Simulation summary

- monoclinic Mg<sub>2</sub>Sn<sub>2</sub>Se<sub>3</sub>Te (space group #8): PET-OMAD-S (machine-learned potential) VRH shear modulus G 26.30 GPa, Hill-averaged Young's modulus 67.13 GPa, polycrystalline Poisson's ratio ν (Hill average) 0.276, longitudinal sound velocity v<sub>l</sub> (polycrystalline) 3.939 km/s, isotropic aggregate V<sub>S</sub> 2.191 km/s, Debye temperature Θ<sub>D</sub> from the average sound velocity 249.6 K
- trigonal In<sub>5</sub>GaSb<sub>6</sub> (space group #157): PBEsol VRH shear modulus G 21.41 GPa, Hill-averaged Young's modulus 55.24 GPa, elastic tensor component C<sub>11</sub> 74.77 GPa, elastic tensor component C<sub>12</sub> 31.70 GPa, elastic tensor component C<sub>13</sub> 23.56 GPa, elastic tensor component C<sub>33</sub> 87.97 GPa
- Cd4HgS4Te (space group I-4m2): PET-MAD-S 1.6 (machine-learned potential) VRH shear modulus G 15.29 GPa, Hill-averaged Young's modulus 41.87 GPa, elastic tensor component C<sub>11</sub> 81.41 GPa, elastic tensor component C<sub>12</sub> 32.96 GPa, elastic tensor component C<sub>13</sub> 47.31 GPa, elastic tensor component C<sub>33</sub> 62.04 GPa
- orthorhombic TaRh<sub>2</sub>Cu (space group #47): MACE-MPA-0 (machine-learned potential) VRH shear modulus G 48.94 GPa, Hill-averaged Young's modulus 136.6 GPa, polycrystalline Poisson's ratio ν (Hill average) 0.396, longitudinal sound velocity v<sub>l</sub> (polycrystalline) 4.713 km/s, isotropic aggregate V<sub>S</sub> 1.957 km/s, Debye temperature Θ<sub>D</sub> from the average sound velocity 269.5 K
- orthorhombic Cs<sub>2</sub>Li<sub>4</sub>PSb (space group #25): MACE-MPA-0 (machine-learned potential) VRH shear modulus G 10.58 GPa, Hill-averaged Young's modulus 26.98 GPa, polycrystalline Poisson's ratio ν (Hill average) 0.275, longitudinal sound velocity v<sub>l</sub> (polycrystalline) 3.272 km/s, isotropic aggregate V<sub>S</sub> 1.823 km/s, Debye temperature Θ<sub>D</sub> from the average sound velocity 196.5 K
- tetragonal LaAgIn<sub>5</sub> (space group #123): PET-OMAD-S (machine-learned potential) VRH shear modulus G 18.36 GPa, Hill-averaged Young's modulus 49.59 GPa, elastic tensor component C<sub>11</sub> 82.82 GPa, elastic tensor component C<sub>12</sub> 31.74 GPa, elastic tensor component C<sub>13</sub> 47.92 GPa, elastic tensor component C<sub>33</sub> 79.64 GPa
- Na2TiF6 (space group P-31m): PBEsol VRH shear modulus G 24.31 GPa, Hill-averaged Young's modulus 61.63 GPa, elastic tensor component C<sub>11</sub> 69.77 GPa, elastic tensor component C<sub>12</sub> 25.50 GPa, elastic tensor component C<sub>13</sub> 33.08 GPa, elastic tensor component C<sub>33</sub> 76.99 GPa
- cubic CaIn<sub>3</sub> (space group #221): PET-OMat-S (machine-learned potential) VRH shear modulus G 20.24 GPa, Hill-averaged Young's modulus 51.44 GPa, elastic tensor component C<sub>11</sub> 68.78 GPa, elastic tensor component C<sub>12</sub> 21.71 GPa, elastic tensor component C<sub>44</sub> 18.30 GPa, polycrystalline Poisson's ratio ν (Hill average) 0.271
- hexagonal CuAg (space group #187): SevenNet-0 (machine-learned potential) VRH shear modulus G 24.12 GPa, Hill-averaged Young's modulus 67.03 GPa, elastic tensor component C<sub>11</sub> 128.9 GPa, elastic tensor component C<sub>12</sub> 89.99 GPa, elastic tensor component C<sub>13</sub> 77.64 GPa, elastic tensor component C<sub>33</sub> 165.4 GPa
- rhombohedral In<sub>2</sub>GaP<sub>3</sub> (space group #146): PET-OMat-S (machine-learned potential) VRH shear modulus G 35.80 GPa, Hill-averaged Young's modulus 90.08 GPa, elastic tensor component C<sub>11</sub> 112.9 GPa, elastic tensor component C<sub>12</sub> 43.94 GPa, elastic tensor component C<sub>13</sub> 27.24 GPa, elastic tensor component C<sub>33</sub> 136.1 GPa
- monoclinic La<sub>3</sub>YSc<sub>2</sub>Se<sub>3</sub>S<sub>3</sub> (space group #8): PET-OMAD-S (machine-learned potential) VRH shear modulus G 34.89 GPa, Hill-averaged Young's modulus 91.27 GPa, polycrystalline Poisson's ratio ν (Hill average) 0.308, longitudinal sound velocity v<sub>l</sub> (polycrystalline) 4.698 km/s, isotropic aggregate V<sub>S</sub> 2.474 km/s, Debye temperature Θ<sub>D</sub> from the average sound velocity 291.6 K
- Hf2NbRu2Cu (space group P4mm): PET-OMat-S (machine-learned potential) VRH shear modulus G 74.40 GPa, Hill-averaged Young's modulus 196.2 GPa, elastic tensor component C<sub>11</sub> 293.0 GPa, elastic tensor component C<sub>12</sub> 123.4 GPa, elastic tensor component C<sub>13</sub> 137.6 GPa, elastic tensor component C<sub>33</sub> 244.4 GPa